Computed values

InGaZnO<sub>4</sub> in the amorphous phase, 24 In atoms, defect-free, melt-quenched sample 7; LAK on r2SCAN geometries (remark: such values missed their lab check, which had only other elements; a learned potential made the glass); site-averaged absolute value of C_Q for ¹¹⁵In (all In sites): 200 MHz; mean indium-115 quadrupolar coupling magnitude C_Q for the 12 atoms with 5 oxygen nearest neighbours: 181 MHz; mean indium-115 quadrupolar coupling magnitude C_Q for the 10 atoms with 6 oxygen nearest neighbours: 219 MHz